Formula  Method  Remark  Ni_W–V_W pair migration barrier [eV]  Migration barrier of the Ni interstitial or interstitialcy [eV]
Ni solute diffusion in the bcc W lattice  PBEsol  the same calculation in r2SCAN missed its lab check  1.58  0.10